{"formula": "Rb2Mn(HPO4)(H2PO4)F2", "sg": "P2_1, no. 4", "xc": "r2SCAN+U", "other spins edge below the valence band top [eV]": 0.95, "other spins edge above the conduction band bottom [eV]": 1.92}
{"formula": "KEuPdO3", "sg": "C2/m, no. 12", "xc": "r2SCAN meta-GGA", "other spins edge below the valence band top [eV]": 0.04, "other spins edge above the conduction band bottom [eV]": 0.74}
{"formula": "Cs2NpF8", "sg": "I4/mmm", "xc": "r2SCAN+U", "other spins edge below the valence band top [eV]": 0.87, "other spins edge above the conduction band bottom [eV]": 0.84}
{"formula": "Sr2CeCrO6", "sg": "P2_1/c, no. 14", "xc": "r2SCAN+U", "other spins edge below the valence band top [eV]": 0.71, "other spins edge above the conduction band bottom [eV]": 1.14}
{"formula": "Cs2Ni3PuF12", "sg": "C2/m, no. 12", "xc": "r2SCAN+U", "other spins edge below the valence band top [eV]": 0.27, "other spins edge above the conduction band bottom [eV]": 0.97}
{"formula": "Eu(TeO3)Cl", "sg": "Pnma, no. 62", "xc": "r2SCAN meta-GGA", "other spins edge below the valence band top [eV]": 0.22, "other spins edge above the conduction band bottom [eV]": 3.82}
{"formula": "NaTl2VBr6", "sg": "R-3, no. 148", "xc": "r2SCAN+U+rVV10", "other spins edge below the valence band top [eV]": 0.23, "other spins edge above the conduction band bottom [eV]": 1.26}
{"formula": "Li2MgUS4", "sg": "P2/m, no. 10", "xc": "r2SCAN meta-GGA", "other spins edge below the valence band top [eV]": 1.76, "other spins edge above the conduction band bottom [eV]": 0.88}
{"formula": "monoclinic CeTaO4", "xc": "r2SCAN+U", "other spins edge below the valence band top [eV]": 2.91, "other spins edge above the conduction band bottom [eV]": 0.03}
{"formula": "Ba3GdScS6", "sg": "R-3c, no. 167", "xc": "r2SCAN+rVV10", "other spins edge below the valence band top [eV]": 0.06, "other spins edge above the conduction band bottom [eV]": 0.20}
{"formula": "SrV3O8", "sg": "C2/m, no. 12", "xc": "r2SCAN+U", "other spins edge below the valence band top [eV]": 1.09, "other spins edge above the conduction band bottom [eV]": 0.51}
{"formula": "C18H12ClCu2N4O2", "sg": "Ama2, no. 40", "xc": "r2SCAN+rVV10", "other spins edge below the valence band top [eV]": 0.08, "other spins edge above the conduction band bottom [eV]": 0.40}
{"formula": "HgV2(P2O7)2", "sg": "P-1", "xc": "r2SCAN+U", "other spins edge below the valence band top [eV]": 1.97, "other spins edge above the conduction band bottom [eV]": 0.10}
{"formula": "Na3Co(CO3)2Cl", "sg": "Fd-3, no. 203", "xc": "r2SCAN+U", "other spins edge below the valence band top [eV]": 0.18, "other spins edge above the conduction band bottom [eV]": 0.94}
{"formula": "C14H12Br2CoO6", "sg": "C2/c", "xc": "r2SCAN+rVV10", "other spins edge below the valence band top [eV]": 0.41, "other spins edge above the conduction band bottom [eV]": 0.02}
{"formula": "La3CeO4Cl4", "sg": "Pmm2, no. 25", "xc": "r2SCAN+U", "other spins edge below the valence band top [eV]": 2.70, "other spins edge above the conduction band bottom [eV]": 0.23}
{"formula": "Fr2TlGdF6", "sg": "Fm-3m, no. 225", "xc": "r2SCAN meta-GGA", "other spins edge below the valence band top [eV]": 0.14, "other spins edge above the conduction band bottom [eV]": 0.09}
{"formula": "KNF5", "sg": "C2/m", "xc": "r2SCAN+rVV10", "other spins edge below the valence band top [eV]": 0.13, "other spins edge above the conduction band bottom [eV]": 4.53}
{"formula": "KPuSn2Cl8", "sg": "P-1, no. 2", "xc": "r2SCAN+U", "other spins edge below the valence band top [eV]": 0.42, "other spins edge above the conduction band bottom [eV]": 1.40}
{"formula": "MnAsO4", "sg": "P2_1/c, no. 14", "xc": "r2SCAN+U", "other spins edge below the valence band top [eV]": 0.96, "other spins edge above the conduction band bottom [eV]": 1.76}
{"formula": "Tl2PbNpF8", "sg": "I-4m2, no. 119", "xc": "r2SCAN+U", "other spins edge below the valence band top [eV]": 0.35, "other spins edge above the conduction band bottom [eV]": 0.98}
{"formula": "NpO2(SO4)", "sg": "P2_1/c, no. 14", "xc": "r2SCAN+U", "other spins edge below the valence band top [eV]": 0.10, "other spins edge above the conduction band bottom [eV]": 0.53}
{"formula": "C8H11ClCoN3O5P", "sg": "C2/m, no. 12", "xc": "r2SCAN+rVV10", "other spins edge below the valence band top [eV]": 0.27, "other spins edge above the conduction band bottom [eV]": 0.39}
{"formula": "K2PbPuCl8", "sg": "P2/m", "xc": "r2SCAN+U", "other spins edge below the valence band top [eV]": 0.05, "other spins edge above the conduction band bottom [eV]": 1.08}